{"compound": "MnSb2S4", "space_group": "C2/m", "method": "r2SCAN+rVV10", "energy above hull [meV/atom]": 13, "cohesive energy [eV/atom]": 3.58, "density [g/cm³]": 4.00, "formation energy with spin-orbit coupling [eV/atom]": -0.523, "measured": "MnSb2S4 (Pnma): density 4.512 g/cm³ (single crystal, 295 K, X-ray density, single-crystal X-ray diffraction)"}
{"compound": "Sc6Ni5Ir", "space_group": "Cmmm", "method": "DFT-r2SCAN", "width of hyperbolic range [eV]": 0.00, "mean interband ε2 from 800 to 2500 nm": 18}